- Ga2InN3 [P-3m1, No. 164]: r²SCAN mean atomic volume 10 Å³/atom
- Li2Au3Cl6 [C2/m, No. 12]: PBE lattice constant a 7.943 Å, unit-cell parameter b 6.921 Å, volumetric mass density 4.969 g/cm3, lattice parameter β (conventional cell) 98.70 °
- RuFeNiSi6 [Imm2, No. 44]: MACE-MPA-0 (machine-learned potential) softest optical mode frequency at q = 0 (negative if unstable) 95.20 cm-1
- hcp Os, biaxial ε_∥ = +2.25%, (0001) plane: PET-OMat-S (machine-learned potential) softest optical mode frequency at q = 0 (negative if unstable) 159.3 cm-1
- CrPCl [P-6m2, No. 187], under an applied pressure of 2 GPa: rev-vdW-DF2 mean atomic volume 19 Å³/atom
- GdMnSb3 [Pbcm, No. 57]: PBE+U lattice constant a 12.90 Å, unit-cell parameter b 6.207 Å, lattice parameter c 6.054 Å
- ordered Ge0.6Sn0.4Te [C2/m, No. 12]: HSE06@PBE calculated bandgap 0.3 eV
- RuAgCuIn [Pmmm, No. 47]: PBEsol mean atomic volume 15 Å³/atom
- G-phase Nb6Co16Si7: PBE highest spin moment of any atom 0.000 μB
- Ba2PbTi3O9 [P-3m1, No. 164]: MACE-MPA-0+D3(BJ) (machine-learned potential) Voigt–Reuss–Hill shear modulus 103.8 GPa, E_VRH 261.1 GPa, C11 326.0 GPa, C12 111.1 GPa, C13 101.7 GPa, C33 334.8 GPa
- As2Te3, nanosheet, +0.8% equibiaxial in-plane strain: PBE0@PBE calculated bandgap 1.5 eV
- MnBi2P2I2 [R-3m], -0.5% biaxial strain in the (0001) plane: rev-vdW-DF2 net magnetization 0.7 μB/atom
- GaN [P-6m2, No. 187]: HSE06 calculated E_g (direct) 2.716 eV; vs experiment: GaN (P63mc): band gap = 3.36 eV (300 K, direct)
- Sc8P3I3 [C2/m, No. 12]: PBE mean atomic volume 24 Å³/atom
- Si [I-43m], at 1.5 GPa: PBE0@PBE calculated bandgap 2.5 eV; vs experiment: Si (diamond structure, Fd-3m) at ambient pressure: band gap = 1.1 eV (0 K)
- ordered WS0.75Se1.25 [Cm, No. 8], Cm configuration, 40% heteroatomic pairs: PBE+D3(BJ) E_rel (reference: Cm ordering, 50% unlike pairs) 2.537 meV atom⁻¹
- Hf2ZrTiO8 [Pm, No. 6], biaxial ε_∥ = +1.5%, (001) plane: PBEsol lattice constant a 5.791 Å, unit-cell parameter b 3.447 Å, lattice parameter c 7.190 Å, volumetric mass density 7.703 g/cm3, mean nearest-neighbour (NN) spacing 2.014 Å, smallest first-neighbour distance of hafnium 2.037 Å
- SrMg2Pb [P4/mmm, No. 123]: LDA DOS within ~0.2 eV of E_F 0.507 states/eV per atom, average v_F 6.421 10⁵ m/s
- Fe2Co7Pd [P3m1]: r²SCAN DOS within ~0.2 eV of E_F 0.802 states/eV per atom, spin polarization near E_F -67.02 %, highest spin moment of any atom 2.822 μB
- ordered Sn0.5Ge0.5S [Pm, No. 6]: rVV10 m_h* (harmonic average over directions) 0.529 m_e
- LaPd2Ge2 [I4/mmm], +1% uniaxial strain along [100]: PBEsol DOS within ~0.2 eV of E_F 0.552 states/eV per atom, strain energy per atom 0.583 meV atom⁻¹, applied uniaxial stress (σ > 0 for tension) 1.162 GPa
- MnRuCo2Pb2 [P-3m1, No. 164], +0.75% strain applied along the [1-100] axis: PBEsol DOS within ~0.2 eV of E_F 0.570 states/eV per atom, spin polarization near E_F 21.93 %, highest spin moment of any atom 3.503 μB
- alpha-Mg, biaxial ε_∥ = -3.6%, (11-20) plane: PBE (remark: without LO-TO splitting) highest-frequency Γ mode without LO–TO splitting 294 cm-1; vs experiment: unstrained Mg (hcp, P63/mmc): highest zone-centre phonon = 7.23 THz, or 241 cm⁻¹ (290 K, Γ3+ mode, from force-constant fit to measured phonon data)
- Hf2WMo3N6 [P3m1, No. 156], under an applied pressure of 2 GPa: PBEsol calculated bandgap 0.0 eV